Calculated properties

* a-InZnO (In:Zn = 1:1), O vacancy holding one H (charge 0; as H on metal; the missing O was bonded to 3 In; nearest metals In at 2.0 Å, In at 2.3 Å, Zn at 2.8 Å, In at 2.8 Å and Zn at 3.2 Å): HSE (remark: not checked against measurements; a learned potential made the glass; it may ionize in a larger cell) E(q) − [E(q+1) + E(q−1)]/2 (positive means charge state q is never stable) 1.56 eV
* a-GaZnO (Ga:Zn = 2:1), O vacancy holding one H (charge 0; as H on metal; the missing O was bonded to 3 Ga; nearest metals Ga at 1.7 Å, Ga at 2.0 Å, Ga at 2.0 Å, Zn at 3.5 Å and Ga at 3.5 Å): HSE (remark: not checked against measurements; a learned potential made the glass) E(q) − [E(q+1) + E(q−1)]/2 (positive means charge state q is never stable) 0.86 eV
* amorphous In-Ga-Zn oxide (In:Ga:Zn = 1:1:2), O vacancy with one H 4.7 Å away (charge 0; as H on metal; the missing O was bonded to 1 In and 2 Zn; the metals nearest to the vacant site are In at 1.6 Å, Zn at 2.2 Å, Zn at 2.4 Å, Zn at 3.1 Å and Ga at 3.4 Å): HSE (remark: not checked against measurements; a learned potential made the glass; it may ionize in a larger cell) E(q) − [E(q+1) + E(q−1)]/2 (positive means charge state q is never stable) 0.75 eV
* a-InGaZnO (In:Ga:Zn = 2:1:3), O vacancy with one H 3.5 Å away (charge 0; as H on metal; the missing O was bonded to 1 Ga and 3 Zn; the metals nearest to the vacant site are Zn at 1.6 Å, Zn at 2.0 Å, Zn at 2.0 Å, Zn at 2.2 Å and Zn at 3.2 Å): HSE (remark: not checked against measurements; a learned potential made the glass; a separate and much higher structure than the next lower charge's) E(q) − [E(q+1) + E(q−1)]/2 (positive means charge state q is never stable) 2.28 eV